Computed values

## low-density a-InGaZnO₄ (ρ = 5.24 g/cm³), Zn atom (bonded to 4 O; 2.69 Å from the defect) at interstitial H (charge +1; as a hydroxyl; nearest metals Ga at 2.4 Å, Zn at 2.7 Å, Zn at 2.9 Å, Zn at 2.9 Å and Ga at 3.1 Å)
HSE06 on r²SCAN geometries results
remark: such values missed their lab check; a learned potential made the glass
QCC C_Q for Zn-67: 31.2 MHz

## a-InGaZnO (In:Ga:Zn = 1:1:4), Zn atom (neighbours O at 1.91, 2.02 and 2.03 Å; H at 1.67 Å; nearest metal Zn at 2.86 Å; 1.67 Å from the defect) at an O vacancy holding two H (charge 0; as two H on metals; the missing O was bonded to 1 Ga and 2 Zn; nearest metals Zn at 1.8 Å, Zn at 1.9 Å, Ga at 2.4 Å, Zn at 3.3 Å and Ga at 3.3 Å)
HSE06 on r²SCAN geometries results
remark: such values missed their lab check; a learned potential made the glass
QCC C_Q for Zn-67: 17.5 MHz
η (EFG): 0.05

## amorphous In-Zn oxide (In:Zn = 1:3), Zn atom (bonded to 5 O; 3.44 Å from the defect) at interstitial H (charge +1; as a hydroxyl; nearest metals Zn at 2.5 Å, Zn at 2.5 Å, Zn at 2.6 Å, Zn at 2.6 Å and Zn at 2.6 Å)
DFT-r2SCAN results
remark: such values missed their lab check; a learned potential made the glass; includes a lasting rearrangement of the glass
QCC C_Q for Zn-67: 18.6 MHz
η (EFG): 0.34

## amorphous GaZnO_x (Ga/Zn = 1/5), Zn atom (bonded to 4 O; 3.66 Å from the defect) at an O vacancy holding two H (charge 0; as two H on metals; the missing O was bonded to 4 Zn; nearest metals Zn at 1.7 Å, Zn at 1.8 Å, Zn at 2.8 Å, Zn at 2.9 Å and Zn at 3.7 Å)
LAK on r²SCAN geometries results
remark: such values missed their lab check; a learned potential made the glass
QCC C_Q for Zn-67: -16.4 MHz

## amorphous InZnO_x (In/Zn = 1/1), Zn atom (bonded to 4 O; 3.83 Å from the defect) at an O vacancy (charge 0; the missing O was bonded to 3 In and 1 Zn; nearest metals Zn at 1.9 Å, In at 2.1 Å, In at 2.2 Å, In at 2.7 Å and Zn at 3.3 Å)
DFT-r2SCAN results
remark: such values missed their lab check; a learned potential made the glass; the structure isn't a minimum in HSE06; it may ionize in a larger cell
QCC C_Q for Zn-67: 29.0 MHz
η (EFG): 0.24

## a-InGaZnO (In:Ga:Zn = 2:1:3), Zn atom (bonded to 4 O; to 5 O without the defect; 3.01 Å from the defect) at interstitial H (charge -1; as a hydroxyl; nearest metals Zn at 2.5 Å, Zn at 2.6 Å, In at 2.7 Å, In at 2.9 Å and Zn at 2.9 Å)
DFT-r2SCAN results
remark: such values missed their lab check; a learned potential made the glass; it may ionize in a larger cell; metals trap two of the electrons, and in HSE06 such forms are almost never as stable as charge +1
QCC C_Q for Zn-67: -24.7 MHz
η (EFG): 0.53

## amorphous In-Ga-Zn oxide (In:Ga:Zn = 1:1:2), Zn atom (bonded to 3 O and 2 H; to 4 O without the defect; 1.71 Å from the defect) at an O vacancy holding two H (charge 0; as two H on metals; the missing O was bonded to 1 In and 3 Zn; nearest metals Zn at 1.8 Å, In at 2.1 Å, Zn at 2.1 Å, Zn at 2.6 Å and Zn at 3.5 Å)
HSE06 on r²SCAN geometries results
remark: such values missed their lab check; a learned potential made the glass
QCC C_Q for Zn-67: 38.6 MHz

## a-InGaZnO (In:Ga:Zn = 5:1:6), Zn atom (neighbours O at 1.94, 1.97, 1.97 and 2.10 Å; nearest metal In at 3.05 Å; 2.45 Å from the defect) at interstitial H (charge +1; as a hydroxyl; nearest metals Zn at 2.3 Å, Zn at 2.5 Å, In at 2.5 Å, In at 2.7 Å and In at 2.9 Å)
HSE06 on r²SCAN geometries results
remark: such values missed their lab check; a learned potential made the glass
QCC C_Q for Zn-67: 24.0 MHz
η (EFG): 0.68

## amorphous InZnO_x (In/Zn = 1/5), Zn atom (bonded to 5 O; 3.44 Å from the defect) at interstitial H (charge -1; as H on metal; nearest metals Zn at 1.7 Å, Zn at 1.9 Å, In at 2.5 Å, Zn at 2.6 Å and Zn at 2.7 Å)
DFT-r2SCAN results
remark: such values missed their lab check; a learned potential made the glass; usually not the lowest form at this charge
QCC C_Q for Zn-67: 20.0 MHz
η (EFG): 0.64

## a-InGaZnO (In:Ga:Zn = 3:1:2), Zn atom (bonded to 4 O; 3.71 Å from the defect) at an O vacancy holding one H (charge -1; as H on metal; the missing O was bonded to 2 In and 2 Zn; nearest metals In at 1.3 Å, In at 1.7 Å, In at 2.8 Å, Zn at 3.8 Å and Ga at 3.8 Å)
LAK on r²SCAN geometries results
remark: such values missed their lab check; a learned potential made the glass; metals trap two of the electrons, and in HSE06 such forms are almost never as stable as charge +1
QCC C_Q for Zn-67: -29.7 MHz

## a-InGaZnO (In:Ga:Zn = 2:1:1), Zn atom (bonded to 4 O at 1.91 to 2.01 Å), defect-free, quenched sample 3
r²SCAN with semicore states results
remark: such values missed their lab check; a learned potential made the glass
QCC C_Q for Zn-67: -17.5 MHz

## a-InGaZnO (In:Ga:Zn = 1:3:6), Zn atom (bonded to 4 O; 2.66 Å from the defect) at interstitial H (charge -1; as a hydroxyl; nearest metals Zn at 2.4 Å, Zn at 2.4 Å, Zn at 2.6 Å, Zn at 2.7 Å and In at 2.7 Å)
DFT-r2SCAN results
remark: such values missed their lab check; a learned potential made the glass; it may ionize in a larger cell; metals trap two of the electrons, and in HSE06 such forms are almost never as stable as charge +1
QCC C_Q for Zn-67: 19.1 MHz
η (EFG): 0.59

## a-InGaZnO (In:Ga:Zn = 4:2:3), Zn atom (bonded to 4 O; 2.35 Å from the defect) at interstitial H (charge -1; as a hydroxyl; nearest metals Zn at 2.3 Å, Zn at 2.5 Å, Zn at 2.7 Å, In at 2.7 Å and In at 2.8 Å)
HSE06 on r²SCAN geometries results
remark: such values missed their lab check; a learned potential made the glass; it may ionize in a larger cell; metals trap two of the electrons, and in HSE06 such forms are almost never as stable as charge +1
QCC C_Q for Zn-67: 12.1 MHz

## amorphous GaZnO_x (Ga/Zn = 1/1), Zn atom (bonded to 4 O; 3.55 Å from the defect) at an O vacancy holding one H (charge +1; as H on metal; the missing O was bonded to 2 Ga and 2 Zn; nearest metals Ga at 1.8 Å, Zn at 2.0 Å, Ga at 2.5 Å, Zn at 2.7 Å and Zn at 2.9 Å)
LAK on r²SCAN geometries results
remark: such values missed their lab check; a learned potential made the glass
QCC C_Q for Zn-67: -18.7 MHz

## a-InGaZnO (In:Ga:Zn = 3:1:1), Zn atom (bonded to 4 O; to 5 O without the defect; 2.11 Å from the defect) at an O vacancy (charge 0; the missing O was bonded to 2 In and 2 Zn; nearest metals In at 1.7 Å, Zn at 2.1 Å, In at 2.2 Å, Zn at 2.6 Å and Ga at 3.2 Å)
HSE06 on r²SCAN geometries results
remark: such values missed their lab check; a learned potential made the glass
QCC C_Q for Zn-67: 35.0 MHz